## Si dangling bond back-bonded to three O atoms near the interface of SiO$_2$ on Si$_{0.75}$Ge$_{0.25}$(001) strained to Si, 3.6 Å into the amorphous SiO2 from interface 2, total charge 0, reaction: Si• + HF → Si-F + H
RPBE results
remark: one path at one site in one model; the released atom ends up bonded, not free; not checked against measurements
forward activation energy: 0.92 eV

## a regular Si-O bond near the interface of SiO2 on the polar faces of GaN, 1.3 Å into the amorphous SiO2 from interface 1, the Ga face, (0001), of GaN against SiO2, total charge 0, reaction: Si-O + H2O → Si-OH + H-O
RPBE results
remark: one path at one site in one model; an end point may not be fully relaxed; more than one step, with one saddle converged; not checked against measurements
forward activation energy: 2.20 eV

## near-interface regular oxygen atom, a-Al$_2$O$_3$ on a-In$_3$GaZn$_2$O$_8$, 2.0 Å into the amorphous Al2O3 from interface 1, total charge +1, reaction: O-H → H on another O, sought towards the channel's middle
HISS results
remark: one path at one site in one model; not checked against measurements
forward activation energy: 1.97 eV
reverse reaction barrier: 1.14 eV
ΔE$_{rxn}$: 0.83 eV

## near-interface oxygen vacancy in a-Al$_2$O$_3$/a-InGa$_3$Zn$_2$O$_8$, 6.7 Å into the amorphous InGa3Zn2O8 from interface 2, total charge +2, reaction: H in the O vacancy + H on a nearby anion → the vacancy + H2
HISS results
remark: one path at one site in one model; the reactants have a lower arrangement; not checked against measurements
forward activation energy: 1.38 eV
ΔE$_{rxn}$: 1.09 eV

## intact Si–Si bond close to the Si$_4$O$_5$N$_2$/Si(001) interface, 0.1 Å into the amorphous Si4O5N2 from interface 2, total charge +1, reaction: Si-H-Si → Si-Si + H on a nearby anion
HSE06 results
remark: one path at one site in one model; an end point may not be fully relaxed; more than one step, with one saddle converged; the path dips below its start; not checked against measurements
forward activation energy: 1.03 eV

## Ge3≡Ge• dangling bond near the SiO$_2$/Ge(001) interface, 0.7 Å into the Ge from interface 1, total charge 0, reaction: Ge• + HF → Ge-F + H
HISS results
remark: one path at one site in one model; the released atom ends up bonded, not free; an end point may not be fully relaxed; not checked against measurements
forward activation energy: 2.00 eV
reverse reaction barrier: 1.36 eV
ΔE$_{rxn}$: 0.64 eV

## Si(110)/SiO$_2$ interface, Si dangling bond (backed by three Si, a centre of the Pb family) near the interface, 0.9 Å into the Si from interface 1, total charge 0, reaction: Si• + H2 → Si-H + H
LC-ωPBE results
remark: one path at one site in one model; the released atom ends up bonded, not free; the same calculation in HSE06 missed its lab check
forward activation energy: 0.87 eV
reverse reaction barrier: 0.83 eV
ΔE$_{rxn}$: 0.04 eV

## Si3≡Si• dangling bond near the HfSiO$_4$/Si(001) interface, 0.6 Å into the Si from interface 1, the upper (001) face of Si against HfSiO4, total charge 0, reaction: Si-H → bare Si + H in a nearby bond
HISS results
remark: one path at one site in one model; the same calculation in HSE06 missed its lab check
forward activation energy: 2.82 eV
reverse reaction barrier: 1.12 eV
ΔE$_{rxn}$: 1.70 eV

## a Ga dangling bond (backed by three N) near the interface of Si3N4 on the polar faces of GaN, 0.6 Å into the GaN from interface 1, the Ga face, (0001), of GaN against Si3N4, total charge +1, reaction: Ga-H + H on an anion → bare Ga + H2
HISS results
remark: one path at one site in one model; not checked against measurements
forward activation energy: 0.46 eV
reverse reaction barrier: 1.11 eV
ΔE$_{rxn}$: -0.65 eV

## regular O site near the a-Al$_2$O$_3$/bixbyite In$_2$O$_3$(001) interface, 1.1 Å into the amorphous Al2O3 from interface 2, total charge +1, reaction: O-H → H on another O, sought towards the channel's middle
HISS results
remark: one path at one site in one model; not checked against measurements
forward activation energy: 0.35 eV
reverse reaction barrier: 0.43 eV
ΔE$_{rxn}$: -0.09 eV

## near-interface oxygen vacancy in a-HfO$_2$/a-InGa$_3$Zn$_2$O$_8$, 1.0 Å into the amorphous HfO2 from interface 1, total charge 0, reaction: the O vacancy + H2 → 2 H on its cations
RPBE results
remark: one path at one site in one model; the H2 is bound to the site; the reactants have a lower arrangement; not checked against measurements
forward activation energy: 0.05 eV
ΔE$_{rxn}$: -1.27 eV

## near-interface oxygen vacancy in a-HfO$_2$/a-InGaZn$_4$O$_7$, 6.6 Å into the amorphous InGaZn4O7 from interface 2, total charge +1, reaction: H in the O vacancy → the vacancy + H on a nearby anion
HSE06 results
remark: one path at one site in one model; an end point may not be fully relaxed; the path dips below its start; not checked against measurements
forward activation energy: 1.25 eV

## a regular Zn-O bond near the interface of amorphous HfO2 on amorphous InGaZnO4, 0.4 Å into the amorphous HfO2 from interface 1, total charge 0, reaction: among the atoms of Zn-O + HF, a step that breaks Ga-O, Ga-O, Zn-O, Zn-O, O-H, Hf-O and Hf-O and forms Zn-O, O-H and Hf-O
r2SCAN results
remark: one path at one site in one model; a more direct path may be much lower; more than one step, with one saddle converged; not checked against measurements
forward activation energy: 1.90 eV
reverse reaction barrier: 2.06 eV

## oxygen vacancy near the a-SiO$_2$/a-InGaZnO$_4$ interface (model 2), 0.5 Å into the amorphous InGaZnO4 from interface 2, total charge +2, reaction: H in the O vacancy + H on a nearby anion → the vacancy + H2
r2SCAN results
remark: one path at one site in one model; an end point may not be fully relaxed; more than one step, with one saddle converged; not checked against measurements
forward activation energy: 2.18 eV
reverse reaction barrier: 2.31 eV

## Si dangling bond back-bonded to three C atoms near the SiO$_2$/4H-SiC(1$\bar{1}$00) interface, 0.2 Å into the 4H-SiC from interface 1, total charge 0, reaction: Si• + H2 → Si-H + H
r²SCAN+rVV10 results
remark: one path at one site in one model; a doubtful saddle; no saddle lies above both ends; the same calculation in HSE06 missed its lab check
forward activation energy: 0.89 eV

## near-interface regular oxygen atom, a-Al$_2$O$_3$ on a-InGaZn$_4$O$_7$, 0.4 Å into the amorphous Al2O3 from interface 2, total charge +1, reaction: O-H → H on another O, sought towards the channel's middle
HSE06 results
remark: one path at one site in one model; not checked against measurements
forward activation energy: 0.34 eV
reverse reaction barrier: 0.61 eV
ΔE$_{rxn}$: -0.27 eV

## Ge3≡Ge• dangling bond near the GeO$_2$/Ge(001) interface, 0.9 Å into the Ge from interface 1, total charge 0, reaction: Ge-H + HF → Ge-F + H2
r²SCAN+rVV10 results
remark: one path at one site in one model; not checked against measurements
forward activation energy: 1.71 eV
reverse reaction barrier: 1.40 eV
ΔE$_{rxn}$: 0.30 eV

## near-interface Ge dangling bond with two Si and one Ge back-bonds at SiO$_2$ on strain-relaxed Si$_{0.5}$Ge$_{0.5}$(001), 0.5 Å into the Si0.5Ge0.5 from interface 2, total charge 0, reaction: Ge• + H2 → Ge-H + H
LC-ωPBE results
remark: one path at one site in one model; the released atom ends up bonded, not free; the same calculation in HSE06 missed its lab check
forward activation energy: 1.36 eV

## near-interface Al dangling bond back-bonded to three N for Si$_3$N$_4$ on polar Al$_{0.25}$Ga$_{0.75}$N faces, 0.7 Å into the Al0.25Ga0.75N from interface 1, the metal face, (0001), of Al0.25Ga0.75N against Si3N4, total charge 0, reaction: Al-H + H′2 → Al-H′ + HH′
HSE06 results
remark: one path at one site in one model; more than one step, with one saddle converged; not checked against measurements
forward activation energy: 0.91 eV
reverse reaction barrier: 0.91 eV

## near-interface oxygen vacancy in a-HfO$_2$/a-SiO$_2$, 5.4 Å into the amorphous SiO2 from interface 1, total charge 0, reaction: Si-Si + H2 → Si-H + H-Si
HSE06 results
remark: one path at one site in one model; not checked against measurements
forward activation energy: 3.38 eV

## threefold-coordinated Ga with a dangling bond, bonded to two As and one O, near the interface of Al$_2$O$_3$ on the Ga-terminated GaAs(001) surface, 0.8 Å into the GaAs from interface 1, the upper cation-terminated (001) face of GaAs against Al2O3, total charge -1, reaction: Ga-H + H in a bond of the channel → bare Ga + H2
r2SCAN results
remark: one path at one site in one model; the H2 is bound to the site; an end point may not be fully relaxed; the path dips below its start; not checked against measurements
forward activation energy: 1.00 eV
ΔE$_{rxn}$: 0.86 eV

## V_O defect in the vicinity of the interface between a-Al$_2$O$_3$ and the (11$\bar{2}$0) surface of ZnO, 5.3 Å into the amorphous Al2O3 from interface 1, total charge +1, reaction: H in the O vacancy → the vacancy + H on a nearby anion
HSE06 results
remark: one path at one site in one model; not checked against measurements
forward activation energy: 2.98 eV

## near-interface Si dangling bond (back bonds: 2 Si, 1 O) in Al$_2$O$_3$ on Si(001), 0.6 Å into the Si from interface 1, the upper (001) face of Si against Al2O3, total charge 0, reaction: Si-H + H′2 → Si-H′ + HH′
HSE06 results
remark: one path at one site in one model; this method missed its lab check
forward activation energy: 2.10 eV
reverse reaction barrier: 2.10 eV
ΔE$_{rxn}$: 0.00 eV

## an In dangling bond (backed by two P and one O) near the interface of HfO2 on In-terminated InP(001), 0.9 Å into the InP from interface 2, the lower cation-terminated (001) face of InP against HfO2, total charge +1, reaction: In-H + H in a bond of the channel → bare In + H2
HSE06 results
remark: one path at one site in one model; the bonds that change differ from those named; the reactants have a lower arrangement; not checked against measurements
forward activation energy: 0.44 eV